{"formula": "Ca2CoPt3", "sg": "C2/m", "xc": "hybrid DFT (HSE06)", "formation energy from the elements [eV per atom]": -0.89}
{"formula": "AuIrSe2", "sg": "R-3m", "xc": "hybrid DFT (HSE06)", "volume [Å³/atom]": 22.2}
{"formula": "Ti6O", "sg": "P-31m", "case": "(11-20)-plane biaxial strain: +2%", "xc": "GFN1-xTB (tight binding)", "remark": "without LO-TO splitting", "ω_max(Γ) [cm⁻¹]": 305}
{"formula": "HfTi3Rh4As4", "sg": "P-43m", "xc": "hybrid DFT (HSE06)", "volume [Å³/atom]": 17.0}
{"formula": "MoPd2Au2", "sg": "P-3m1", "xc": "DFT (PBEsol)", "compression modulus [GPa]": 196}
{"formula": "Hf2S3", "sg": "R-3m", "xc": "DFT (LDA)", "volume [Å³/atom]": 19.0}
{"formula": "HfZr5C3N3", "sg": "P3m1", "xc": "DFT (r2SCAN)", "volume [Å³/atom]": 12.5}
{"formula": "Rb2AgIrCl6", "sg": "I4/m", "xc": "DFT (r2SCAN)", "remark": "without LO-TO splitting", "ω_max(Γ) [cm⁻¹]": 328}
{"formula": "In3As2Sb", "sg": "Imm2", "xc": "DFT (PBEsol)", "remark": "without LO-TO splitting", "ω_max(Γ) [cm⁻¹]": 214}
{"formula": "Ta6CN5", "sg": "P-31m", "xc": "rSCAN", "volume [Å³/atom]": 10.7}
{"formula": "SrLa2Se3", "sg": "P-3m1", "xc": "PET-OMat-S (machine-learned potential)", "elastic tensor component C44 [GPa]": 45.50, "VRH Poisson's ratio": 0.279, "polycrystalline longitudinal sound velocity [km s⁻¹]": 4.027, "aggregate shear-wave velocity VS [km s⁻¹]": 2.230, "θD from the mean sound velocity [K]": 239.9}
{"formula": "HfTi2Mo", "sg": "Immm", "case": "at the lattice parameters of HfTi2Cr", "xc": "LAK", "N(E) within ~0.2 eV of EF [states/eV per atom]": 0.981, "⟨vF⟩ [10⁵ m/s]": 3.286}